Calculated properties

clean Cu(111), ordered monolayer of the thiol C11H25NS (R-SH → RS* + ½ H2, R = 11-aminoundecyl), grafting density 3.64 molecules/nm², 1 per simulation cell by rev-vdW-DF2 (remark: not checked against measurements; without the metal adatoms that real thiolates bind) -> energy change per molecule on reaction of the gas with the uncoated surface (negative if energy is released) -2.09 eV, grafting energy per unit area from the vapour onto the ungrafted surface (negative = favourable) -7.6 eV/nm²